Computed values

At the r2SCAN level, Sr5Ge2 (space group C2/c) shows a number of electrons outside the atoms per formula unit of 0.77.